Simulation summary

SiC (F-43m), He_i at the 90° C-core Shockley partial, Burgers vector 1/6⟨112⟩, line along ⟨110⟩, glide plane (111), core structure: glide set, with the double-period reconstruction, one defect per 12.3 Å of line by r2SCAN meta-GGA (remark: this method missed its lab check in Si) => binding energy to the dislocation (positive if they attract, Fermi level 0.52 eV above the valence band) 1.19 eV, binding energy to the dislocation (positive if they attract, Fermi level 1.72 eV above the valence band) 1.19 eV